First-principles data

Q: What does DFT (r2SCAN) give for a Cr dopant on a Cu site in stannite CdCu2SiTe4 (1/8 substitution)?
A: The net spin magnetisation per cell is 5 Bohr magnetons and the largest atomic spin magnetic moment is 4.098 Bohr magnetons.

Q: What does DFT (PBEsol) give for a Mn dopant on a Si site in Mg2SiO4 (space group Cmc2_1) (1/6 substitution)?
A: The net spin magnetisation per cell is 3 Bohr magnetons and the largest atomic spin magnetic moment is 2.463 Bohr magnetons.